{"compound": "TmCd3", "space_group": "Pm-3m", "method": "DFT-PBEsol", "density [g/cm³]": 9.025, "mean distance to the nearest neighbour [Å]": 3.205, "lattice constant a [Å]": 4.533, "mean distance from the Cd site to its 12 nearest neighbours [Å]": 3.205}
{"compound": "CoCl3", "space_group": "P-31m", "method": "r2SCAN+rVV10", "density [g/cm³]": 3.409, "mean distance to the nearest neighbour [Å]": 2.237, "lattice constant a [Å]": 5.707, "lattice constant c [Å]": 5.710, "shortest distance from Co to another atom [Å]": 2.237}